* tetrataenite (FeNi), (101) surface, t$_{film}$ = 6.1 Å: GGA-PBE work function 4.72 eV